First-principles data

| crystal | space group | method | result |
|---|---|---|---|
| Y2RuGe2 | C2/m, monoclinic | r²SCAN | mean Bader basin volume V_Bader of Y 16.4 Å3; mean Bader basin volume V_Bader of Ru 22.5 Å3; mean Bader basin volume V_Bader of Ge 23.9 Å3 |
| AcMgH5 | Cmcm, orthorhombic | r²SCAN | mean Bader basin volume V_Bader of Ac 23.0 Å3; mean Bader basin volume V_Bader of Mg 5.4 Å3; mean Bader basin volume V_Bader of H 9.4 Å3 |
| Cs2KGa9 | I-4m2, tetragonal | r²SCAN | mean Bader basin volume V_Bader of Cs 33.8 Å3; mean Bader basin volume V_Bader of K 21.7 Å3; mean Bader basin volume V_Bader of Ga 23.7 Å3 |
| Y3Au | Cmcm, orthorhombic | r²SCAN | mean Bader basin volume V_Bader of Y 25.2 Å3; mean Bader basin volume V_Bader of Au 40.0 Å3 |